DFT results

Formula, System, Method, Remark, (0/1+) donor level below the conduction band [eV], (1-/0) acceptor level below the conduction band [eV], (0/1+) donor level above the valence band [eV], (1-/0) acceptor level above the valence band [eV]
N_O in a-InGaZnO₄ (cooling rate 3 K/ps), "at the position of a host O atom formerly bound to Ga (1.89 Å), Ga (1.89 Å) and Ga (1.92 Å)", DD-PBE0, "a learned potential made the glass; not checked against measurements, and a related check on crystals missed; a single hole may be bound too weakly; one site in one model; includes a lasting rearrangement of the glass", 0.87, 1.47, 2.61, 2.01